First-principles data

geikielite (MgTiO3) in R-3, Cu at the Ti position, 12.5% Cu doping
functional: DFT-PBEsol
net spin magnetic moment per cell: 1 μ_B
highest spin moment of any atom: 0.433 μ_B

MgAgAs-type TiPtGe, Te at the Ge position, 12.5% Te doping
functional: DFT-PBEsol
remark: doubtful: the moment doesn't fit the electron count, so bands are partly filled on this k-mesh
net spin magnetic moment per cell: 0.859 μ_B
highest spin moment of any atom: 0.097 μ_B

Ba3CoTa2O9 in P-3m1, Zr at the Ta position, 1/4 substitution
functional: DFT-r2SCAN
net spin magnetic moment per cell: 7 μ_B
highest spin moment of any atom: 2.926 μ_B

ordered Ga1.5Al0.5Se0.5Te2.5 in Cm, Sb at the Se position, 1/5 substitution
functional: r2SCAN+rVV10
net spin magnetic moment per cell: 1 μ_B
highest spin moment of any atom: 0.346 μ_B

Mo3S2SeTe3 in Cm, In at the Mo position (next to 1 S, 2 Se and 3 Te), 1/15 substitution
functional: rVV10
net spin magnetic moment per cell: 3 μ_B
highest spin moment of any atom: 0.335 μ_B

K2NaAg3C6N6 in P-31m, neutral N vacancy, 36-atom cell
functional: r2SCAN+rVV10
net spin magnetic moment per cell: 3 μ_B

Zn3SSe2 in P31m, Fe at the Zn position (next to 4 Se), 1/18 substitution
functional: SCAN+rVV10
net spin magnetic moment per cell: 4.001 μ_B
highest spin moment of any atom: 3.419 μ_B

CsVCl6 in F-43m, Sn at the vanadium position, 1/4 substitution
functional: optPBE-vdW
remark: doubtful
net spin magnetic moment per cell: 0.499 μ_B
highest spin moment of any atom: 0.041 μ_B

ordered Mg0.5Cd0.5Te in R3m, Ga at the Mg position (site 1 of 2), 1/8 substitution
functional: DD-r2SCANH
remark: doubtful
net spin magnetic moment per cell: 0.500 μ_B
highest spin moment of any atom: 0.130 μ_B

Ba4SbSe2Br in I4/mmm, neutral Br vacancy, 32-atom cell
functional: DFT-PBEsol
net spin magnetic moment per cell: 1 μ_B
highest spin moment of any atom: 0.026 μ_B

Ag5Hg4P8Cl5 in C2/m, neutral Ag monovacancy (3-fold site), calculated in a cell of 44 atoms
functional: r2SCAN+D3(BJ)
remark: doubtful
net spin magnetic moment per cell: 0.000 μ_B
highest spin moment of any atom: 0.000 μ_B

ordered Sc0.125In0.375Al0.5N in P3m1, Cd at the Al position (site 2 of 4), 25% Cd doping
functional: WC
remark: doubtful: the moment doesn't fit the electron count, so bands are partly filled on this k-mesh
net spin magnetic moment per cell: 0.750 μ_B
highest spin moment of any atom: 0.792 μ_B

V2SiN2S2 in P-6m2, neutral Si-on-S antisite defect, calculated in a cell of 28 atoms
functional: DFT-PBEsol
remark: doubtful
net spin magnetic moment per cell: 0.203 μ_B
highest spin moment of any atom: 0.035 μ_B

Zn2TiO4 in P4322, Sn at the Zn position (6-fold site), 1/8 substitution
functional: DFT-r2SCAN
net spin magnetic moment per cell: 2 μ_B
highest spin moment of any atom: 0.652 μ_B

InAlPAs in I212121, neutral P vacancy, 32-atom cell
functional: r2SCAN+D3(BJ)-ATM
remark: doubtful: the moment doesn't fit the electron count, so bands are partly filled on this k-mesh
net spin magnetic moment per cell: 0.778 μ_B
highest spin moment of any atom: 0.066 μ_B

graţianite (MnBi2S4), neutral S-on-Mn antisite defect (site 1 of 2), calculated in a cell of 28 atoms
functional: DFT-r2SCAN
remark: not the ground state
net spin magnetic moment per cell: 13 μ_B
highest spin moment of any atom: 4.389 μ_B

β-KP2SbSe6 in P21, neutral Se-on-Sb antisite defect, calculated in a cell of 40 atoms
functional: EV93
net spin magnetic moment per cell: 0.997 μ_B
highest spin moment of any atom: 0.285 μ_B

Ga2S2Te in I41md, P at the S position, 1/12 substitution
functional: vdW-DF-cx
remark: doubtful
net spin magnetic moment per cell: 0.245 μ_B
highest spin moment of any atom: 0.078 μ_B

Ba5V5O14 in P-3m1, Br at the O position (2-fold site), 1/14 substitution
functional: DFT-r2SCAN
net spin magnetic moment per cell: 8 μ_B
highest spin moment of any atom: 1.894 μ_B

wolframite-type ScNbO4, Hf at the Nb position, 1/4 substitution
functional: DFT-PBEsol
net spin magnetic moment per cell: 1 μ_B
highest spin moment of any atom: 0.114 μ_B

CaCr2Se4 in P2/m, Br at the Se position (4-fold site), 1/16 substitution
functional: DFT-PBEsol
remark: doubtful: the moment doesn't fit the electron count, so bands are partly filled on this k-mesh
net spin magnetic moment per cell: 24.28 μ_B
highest spin moment of any atom: 3.014 μ_B

BaV2O6 in C2/m, neutral vanadium monovacancy, calculated in a cell of 27 atoms
functional: DFT-r2SCAN
net spin magnetic moment per cell: 3 μ_B
highest spin moment of any atom: 0.830 μ_B

ZrGeO4 in I41/a, Zn at the Ge position, 1/4 substitution
functional: LDA+U
net spin magnetic moment per cell: 2 μ_B
highest spin moment of any atom: 0.242 μ_B

AlSeO4F in P-1, neutral F monovacancy, calculated in a cell of 28 atoms
functional: optPBE-vdW
net spin magnetic moment per cell: 1 μ_B